Within r²SCAN shifted to the HSE06 gap, BaNpMoO6 [P312] is found to have an ordinary-ray index of refraction at a wavelength of 589 nm of 2.66 and a refractive index at 589 nm for light polarized along c of 2.03.

tetragonal BaAu2Bi2 [I4/mmm] was studied in r²SCAN+rVV10, where its second-order elastic constant C11 equals 76.0 GPa, its second-order elastic constant C12 equals 63.5 GPa, its second-order elastic constant C13 equals 55.4 GPa, its second-order elastic constant C33 equals 78.2 GPa, its second-order elastic constant C44 equals 15.2 GPa and its second-order elastic constant C66 equals 31.1 GPa.

Ba2SrLaSe4 [P2/m] was studied in r²SCAN+rVV10, where its average QTAIM charge of Ba equals 1.34 e, its average QTAIM charge of Sr equals 1.47 e, its average QTAIM charge of La equals 1.73 e and its average QTAIM charge of Se equals -1.47 e.

Within DFT (r2SCAN), Sc2PdAl [P4/mmm] is found to have a product of resistivity and electron mean free path along the least favourable axis of 21.2 ×10⁻¹⁶ Ω m².

triclinic C20H30MnN16O4S2 [P-1] was studied in r²SCAN+rVV10, where its E above hull equals 286 meV atom⁻¹, its cohesive energy (E_coh) equals 4.51 eV per atom and its crystal density equals 1.54 g cm⁻³.

tetragonal WCrSi2 [P4mm] was studied in DFT (r2SCAN), where its W 5d electron count per atom (filled states) equals 5.2, its occupied W 5d band center relative to the Fermi level equals -3.10 eV, its Cr 3d electron count per atom (filled states) equals 5.4, its occupied Cr 3d band center relative to the Fermi level equals -2.22 eV, its Si 3p electron count per atom (filled states) equals 2.7 and its occupied Si 3p band center relative to the Fermi level equals -4.82 eV.

Within r²SCAN+rVV10, α-BeCl2 [Ibam] is found to have an electron DOS mass mde of 0.62 m_e, a conduction band effective density of states Nc at 300 K of 1.2e+19 per cm³, an energy offset of the second conduction band from the first of 0.28 eV, a hole effective mass mp* of 3.6 m_e, a hole density-of-states effective mass of 6.1 m_e and a 300 K effective density of valence-band states NV of 3.8e+20 per cm³.

Within DFT (r2SCAN), CsTlF2 [C2/m] is found to have an energy offset between the first and second valence bands of 0.24 eV.

tetragonal MgZr2Zn [P4mm] was studied in DFT (r2SCAN), where its net spin moment equals 0.06 μB per atom.

triclinic C20H20Cl2CoN4O10 [P-1] was studied in r²SCAN+rVV10, where its effective mass of holes in the [111] direction equals 5.3 m_e.

Within r²SCAN+rVV10 shifted to the HSE06 gap, monoclinic Cd3AsBrCl2 [Pm] is found to have a long-wavelength refractive index of 2.18, an optical dielectric constant of 4.76, an index of refraction n for 589 nm light of 2.38, a birefringence in the long-wavelength limit of 0.163, an optical anisotropy Δn (589 nm) of 0.225 and an optical absorption edge at 1 μm⁻¹ (direct transitions only) of 1.81 eV.

Within DFT (r2SCAN), tetragonal MgAg2Sb [P4/mmm] is found to have a mean Mg Bader volume of 6.4 Å^3, a mean Ag Bader volume of 21.6 Å^3 and a mean Sb Bader volume of 29.9 Å^3.